Simulation summary

r2SCAN predicts that RbCaF3 (space group Pm-3m) has an occupied Rb p-band center of -7.09 eV and a p-band separation ΔE = E_bottom(F p) − E_top(Rb p) of 5.73 eV.

r²SCAN+rVV10 predicts that orthorhombic Cs₃MnBr₅ (space group Cmcm, #63) has a net magnetic moment μ of 0.00 μ_B/atom.

PBE gives tetragonal BiOF (space group P4mm, #99) a theoretical band gap E_g of 0.87 eV. When BiOF (P4/nmm) is measured, the band gap is 3.4 eV.

r2SCAN predicts that rhombohedral Fe₃Co₂ (space group R-3m, #166) has a cell volume per atom of 11.5 Å3/atom.

r2SCAN gives CsAsF4 (space group P21) a net magnetic moment μ of 0.00 μ_B/atom.

r²SCAN+U gives cubic K₂WTcO₆ (space group Fm-3m, #225) a cell volume per atom of 12.1 Å3/atom.

r2SCAN gives rhombohedral ReOs₉ (space group R3m, #160) a calculated density of 22.37 g/cm³, an E_compound − E_competing phases of 50 meV/atom, a cohesive energy per atom of 8.05 eV per atom and a density of states at the Fermi level of 0.58 per eV per atom.

HSE06 predicts that orthorhombic TiVO₄ (space group Cmmm, #65) has a cell volume per atom of 10.0 Å3/atom.